DFT results

TPSS predicts that indium vanadate (InVO4) [Cmmm] (remark: doubtful: it includes the strain energy of another functional's geometry) has an enthalpy of formation of -1.8 eV/atom.
r2SCAN meta-GGA gives alpha′-NaV2O5 an enthalpy of formation of -2.6 eV/atom.
DFT (PBE) gives B2NAs [R3m] an enthalpy of formation of 0.2 eV/atom.
LAK predicts that BaMgSe2 [R-3m] (remark: doubtful: it includes the strain energy of another functional's geometry) has an enthalpy of formation of -1.7 eV/atom.
DFT (PBEsol) gives In2PAs [P3m1] an enthalpy of formation of -0.2 eV/atom.
DFT (PBEsol) gives PtZnSn8 [C222] (remark: doubtful: it includes the strain energy of another functional's geometry) an enthalpy of formation of -0.1 eV/atom.
DFT (PBEsol) gives CaSrZrSnO6 [P4/mmm] an enthalpy of formation of -2.8 eV/atom.
SevenNet-0 (machine-learned potential) predicts that WTa3Si2Ge2 [Pm] (remark: doubtful: it relaxed to a cell whose proportions differ from the given one's by over 8%) has an enthalpy of formation of -0.3 eV/atom.
DFT (PBEsol) gives Pb3Ti2SnO9 [P4mm] an enthalpy of formation of -2.1 eV/atom.
DFT (PBEsol) predicts that FeCrB7C [Pm] has an enthalpy of formation of -0.1 eV/atom.
r2SCAN meta-GGA predicts that Mg4Ta2S9 [P-3c1] (remark: doubtful: it includes the strain energy of another functional's geometry) has an enthalpy of formation of -1.3 eV/atom.
DFT (PBE) gives NbNiCuAl [P4mm] an enthalpy of formation of -0.3 eV/atom.